PbCdSn2Sb4 (space group I-4) by HSE06 => mean atomic volume 37.9 Å³ per atom